{"formula": "Al2In2SbPAs2", "sg": "#1", "case": "P1 ordered phase, 67% dissimilar pairs", "xc": "r2SCAN+D3(BJ)", "remark": "doubtful: it includes the strain energy of another functional's geometry", "relative energy E_rel (reference: Pm ordering) [meV per atom]": -1.793}
{"formula": "In5ScN6", "sg": "P31m", "case": "on the lattice of In5AlN6", "xc": "DFT (LDA)", "hole effective mass (harmonic mean over directions) [m0]": 0.381}